Simulation summary

With transition-state theory on RPBE//r2SCAN+rVV10, we obtain for the reaction O-Sb(OEt)2* + H2O → O-Sb(OH)(OEt)* + EtOH (co-reactant's ligand exchange; following O-H* + Sb(OEt)3 → O-Sb(OEt)2* + EtOH; the grafted Sb is bonded to one O of the surface) on α-cristobalite SiO2(101) with 4.9 single silanols per nm² (1.63 nm² cell) (remark: r2SCAN+rVV10 missed its lab check on barriers) a log₁₀ of the rate of crossing the barrier from the gas, per free site, in s⁻¹, at p = 1 Torr and T = 100 °C of -5.1, a log₁₀ of the rate of crossing the barrier from the gas, per free site, in s⁻¹, at p = 1 Torr and T = 200 °C of -3.7, a log₁₀ of the rate of crossing the barrier from the gas, per free site, in s⁻¹, at p = 1 Torr and T = 300 °C of -2.7, a log₁₀ of the rate of crossing the barrier from the gas, per free site, in s⁻¹, at p = 1 Torr and T = 400 °C of -2.0, a common logarithm of the rate constant in s⁻¹ for the adsorbed reactant to cross the barrier at 100 °C of 2.4 and a common logarithm of the rate constant in s⁻¹ for the adsorbed reactant to cross the barrier at 200 °C of 4.6.

With r2SCAN+rVV10, we obtain for polar orthorhombic (Pca21) HfO$_{2}$ with Y on 12.5% of the cation sites and compensating vacancies on 3.12% of the O sites (Hf$_{28}$Y$_{4}$O$_{62}$ SQS supercell, one configuration, matched to the polar phase's (111) plane at +2% biaxial strain, own lowest-energy orientation) an average Bader charge per Y atom of 2.25 e, an average Bader charge per Hf atom of 2.73 e and an average Bader charge per O atom of -1.38 e.

With DFT-r2SCAN, we obtain for an O atom (bonded to 1 In, 1 Ga and 2 Zn; 2.98 Å from the defect) at an O vacancy with one H 2.5 Å away (charge -1; as H on metal; the missing O was bonded to 1 Ga and 2 Zn; the metals nearest to the vacant site are Zn at 1.3 Å, Ga at 1.7 Å, Ga at 2.8 Å, Zn at 2.9 Å and Zn at 3.4 Å) in non-crystalline In–Ga–Zn oxide with [In]:[Ga]:[Zn] = 1:3:6 (remark: not checked against measurements; a learned potential made the glass; metals trap two of the electrons, and in HSE06 such forms are almost never as stable as charge +1; without the cell's charged background, about 0.2 eV higher per unit of positive charge; with the core hole its sign may differ) an initial-state O 1s core-level binding energy shift relative to the O average in the defect-free film of 0.14 eV and an O 1s binding energy shift in the initial-state approximation, relative to the same atom without the defect of 0.03 eV.

With RPBE on r2SCAN geometries, we obtain for hafnium diffusion via vacancies in TaB$_{2}$ in P6/mmm (substitutional on the Ta site, paired with V_Ta) (remark: not checked against measurements; activation energies built on it missed their lab check) an activation energy for migration within the (001) plane of 6.18 eV, an upper bound on the 3D migration barrier of 8.69 eV and a maximum saddle-point energy of the dopant-moving jumps, with the lowest dopant–vacancy pair as zero of 6.18 eV.